Computed values

According to DFT (r2SCAN), the (110) surface of Rh2Sn (space group Pnma) (5.0 Å film) has a specific surface energy of 1.67 J/m². According to optB86b-vdW, the (1 0 1) surface of BaCaSb (space group #129) (12.9 Å thin film) (remark: doubtful: it includes the strain energy of another functional's geometry) has a specific surface energy of 0.63 J/m². At the DFT (LDA) level, the (1 0 0) surface of BeHg₂Te₃ (space group #36) (19.6 Å thin film) (remark: doubtful: it includes the strain energy of another functional's geometry) shows a specific surface energy of 0.30 J/m². At the PET-OMat-S (machine-learned potential) level, the (0 1 0) surface of InAl₂AsSb₂ (space group #44) (6.5 Å thin film) shows a specific surface energy of 0.53 J/m². At the hybrid DFT (HSE06) level, the (010) surface of SrZn2Al5 (space group Immm) (7.3 Å film) (remark: doubtful: it includes the strain energy of another functional's geometry) shows a specific surface energy of 0.88 J/m². According to BEEF-vdW, the (1 0 0) surface of GdCoSi₃ (space group #107) (8.1 Å thin film) (remark: doubtful: it includes the strain energy of another functional's geometry) has a specific surface energy of 1.34 J/m². According to DFT-PBEsol, the (100) surface of BeHgZn3Te5 (space group Imm2) (6.4 Å film) has a specific surface energy of 0.34 J/m². According to DFT (LDA), the (1 1 0) surface of MgGa₅ (space group #12) (11.0 Å thin film) (remark: doubtful: it includes the strain energy of another functional's geometry) has a specific surface energy of 0.74 J/m². According to DFT-PBEsol, the (100) surface of Ba2ScO4 (space group I4/mmm) (6.2 Å film) has a specific surface energy of 0.83 J/m². According to DFT (LDA), the (1 1 0) surface of Y₂ZrAs₃ (space group #139) (11.2 Å thin film) (remark: doubtful: it includes the strain energy of another functional's geometry) has a specific surface energy of 0.81 J/m². According to hybrid DFT (HSE06), the (10-11) surface of hexagonal zirconium monoxide (10.4 Å thin film) (remark: doubtful: it includes the strain energy of another functional's geometry) has a specific surface energy of 1.64 J/m². According to DFT-PBEsol, the (1 0 0) surface of Al₅P₂As₃ (space group #5) (8.8 Å thin film) has a specific surface energy of 1.47 J/m². At the DFT-PBEsol level, the (11-20) surface of CrNbCN (space group R3m) (9.2 Å film) shows a specific surface energy of 2.65 J/m². According to DFT (r2SCAN), the (110) surface of Y4IrAg3 (space group P4/mmm) (4.9 Å film) has a specific surface energy of 1.02 J/m². According to DFT-PBEsol, the (1 0 0) surface of SrIrNiSb₂ (space group #129) (6.8 Å thin film) has a specific surface energy of 0.93 J/m². At the DFT (LDA) level, the (100) surface of Cu5Al2Si (space group I4/mmm) (7.5 Å film) (remark: doubtful: it includes the strain energy of another functional's geometry) shows a specific surface energy of 1.46 J/m². At the optB88-vdW level, the (0 0 1) surface of Au₃Cu₂ (space group #12) (4.5 Å thin film) (remark: doubtful: it includes the strain energy of another functional's geometry) shows a specific surface energy of 1.31 J/m². In the lab, Cu0.4Au0.6 (alloy) shows a mean surface energy of 0.91 J/m² (1123 K). At the vdW-DF-C09 level, the (11-20) surface of Ba₂AuCuAs₂ (space group #187) (8.8 Å thin film) (remark: doubtful: it includes the strain energy of another functional's geometry) shows a specific surface energy of 0.96 J/m². At the DFT-PBEsol level, the (0 0 1) surface of Mg₂YNi (space group #63) (12.3 Å thin film) shows a specific surface energy of 1.03 J/m². According to DFT (r2SCAN), the (1 0 0) surface of Ir₇Rh₃ (space group #12) (13.5 Å thin film) has a specific surface energy of 2.92 J/m². At the DFT-PBEsol level, the (11-20) surface of CaAg2Se2 (space group P-3m1) (8.6 Å film) shows a specific surface energy of 0.56 J/m². At the WC level, the (1 1 0) surface of L10 PtHg (8.4 Å thin film) (remark: doubtful: it includes the strain energy of another functional's geometry) shows a specific surface energy of 1.69 J/m². According to DFT (LDA), the (0 1 0) surface of Ti₅In (space group #38) (8.8 Å thin film) (remark: doubtful: it includes the strain energy of another functional's geometry) has a specific surface energy of 1.92 J/m². At the DFT (LDA) level, the (1 0 0) surface of Mg₂Ru₂P (space group #127) (9.0 Å thin film) (remark: doubtful: it includes the strain energy of another functional's geometry) shows a specific surface energy of 2.16 J/m².